Simulation summary

Calculations on In substituting for Bi in Bi2Se3O10 (C2/c) (1 in 4) with r²SCAN yield a substitution energy of -0.4 eV.